DFT results

r²SCAN ΔSCF gives interstitial Ta in 4H-SiC in P63mc (4H polytype, charge +3, atom: Ta with 6 C at 1.93 to 2.64 Å and 5 Si at 2.27 to 2.50 Å, part of the defect) (remark: such values missed their lab check, which had only other elements; the frozen core may make Ta's shifts 10 to 20% too large) a core-level Ta 4f binding-energy shift (relative to Ta on Si's site at charge +1) of -0.43 eV, an initial-state part of the Ta 4f shift (relative to Ta on Si's site at charge +1) of -0.30 eV and a final-state (screening) part of the Ta 4f shift (relative to Ta on Si's site at charge +1) of -0.13 eV. HISS predicts that near-interface H interstitial in the m-HfO2(001)/a-SiO2 stack (0.5 Å into the amorphous SiO2 from interface 2, bonded to 1 O at charge +1, bonded to 2 Hf at charge -1) (remark: one site in one model; shallow levels aren't counted) has a stable charge with the Fermi level at the VBM of monoclinic HfO2 of 1 e and a stable charge with the Fermi level at the CBM of monoclinic HfO2 of -1 e.